First-principles data

## surface-hydroxylated m-HfO2(-111) (2.3 OH_t and 2.3 OH_br per nm²), surface O atom (bonded to 3 Hf, and to Hf of the adsorbate; 1.3 Å below the adsorbate-free surface's top heavy atom) beside the adsorbed product of the step O-H* + Hf(OiPr)4 → O-Hf(OiPr)3* + iPrOH, coverage 0.76 per nm²
r2SCAN+rVV10 results
remark: the product may have lower forms
smallest bond length d(O–Hf): 2.20 Å
max. O-Hf bond distance: 2.26 Å
O–Hf bond length to the adsorbate: 2.15 Å